[r²SCAN with HSE06 band edges] B1 AlN, Si-for-Al substitution: number of unpaired electrons in the +1 charge state = 0.00, number of unpaired electrons in the 0 charge state = 1, number of unpaired electrons in the -1 charge state = 0.00
[r²SCAN with HSE06 band edges] α-TeO₂ (P4₁2₁2, no. 92), Sb-for-Te substitution: number of unpaired electrons in the +1 charge state = 0.00, number of unpaired electrons in the 0 charge state = 1, number of unpaired electrons in the -1 charge state = 0.00
[r²SCAN with HSE06 band edges] Pb3GeO5 (P21), N on O's site, site 2a at 0.33 0.09 0.31: number of unpaired electrons in the +3 charge state = 2, number of unpaired electrons in the +1 charge state = 0.00, number of unpaired electrons in the 0 charge state = 1, number of unpaired electrons in the -1 charge state = 0.00
[r²SCAN+rVV10 with HSE06 band edges] rhombohedral SbI₃ (R3̄, no. 148), Li interstitial (remark: further charges may be stable): number of unpaired electrons in the +1 charge state = 0.00, number of unpaired electrons in the 0 charge state = 1